DFT results

1. ordered BeTe0.75Se0.25 (P-43m): PET-MAD-S 1.6 (machine-learned potential) E_mix (ref. BeTe and BeSe, both F-43m) 25.29 meV atom⁻¹
2. ordered BeTe0.25Se0.75 (P-43m): PBEsol+D3 (remark: doubtful: it includes the strain energy of another functional's geometry) E_mix (ref. BeTe and BeSe, both F-43m) 24.93 meV atom⁻¹